Computed values

Compound & Space group & Theory & Remark & Largest on-site spin moment [μ_B] \\
\hline
MnCa$_2$TeO$_6$ & #225 & HSE06 & not the ground state & 4.324 \\